Calculated properties

[r2SCAN] ScTe2 (Immm): computed band gap = 0.00 eV
[r²SCANh] YSc2GaN4 (P1), P1 order with 54% unlike pairs: computed band gap = 1.63 eV
[HSE06] Ba2Ca2ZnCu (Amm2): computed band gap = 0.00 eV
[HSE06] HfZr2Ru4Ge4 (Immm): computed band gap = 0.00 eV
[HSE06] ordered Hg0.4Cd0.6Te (R3m), ε_biax = +1% in the (11-20) plane: computed band gap = 0.63 eV
[HSE06] CSe2 (Pa-3): computed band gap = 3.15 eV
[AM05] MnAl2TiO6 (R3), ε_biax = +0.5% in the (0001) plane (remark: not the ground state): computed band gap = 1.33 eV
[r2SCAN] RuVO3 (R-3): computed band gap = 0.00 eV
[r2SCAN] Zr4Ir2Co (R-3m), ε_biax = -1% in the (0001) plane: computed band gap = 0.00 eV
[LDA] CaLaIrZn (Amm2), -2.25% uniaxial strain parallel to [001]: computed band gap = 0.00 eV
[rev-vdW-DF2] TiSSe (Cm): computed band gap = 0.00 eV
[GW (G₀W₀@r²SCAN)] Cu2CdSnS4 (copper cadmium tin sulfide) (C2): computed band gap = 0.40 eV [experiment: Cu2CdSnS4 (tetragonal, I-42m): band gap 1.39 eV]
[TM] Pb2MgSi2O7 (P-421m): computed band gap = 2.78 eV
[LC-ωPBE] Se (selenium) (C2/c), ε_biax = +0.5% in the (001) plane: computed band gap = 6.72 eV [experiment: unstrained Se (phase not stated): band gap 1.86 eV (single crystal, indirect)]
[DD-RSH-CAM] MgGa2SnN4 (Pmm2), -3.6% [010] uniaxial strain, lateral dimensions fixed: computed band gap = 2.16 eV
[HSE06] La2Al2Pb3Ge (P3m1): computed band gap = 0.00 eV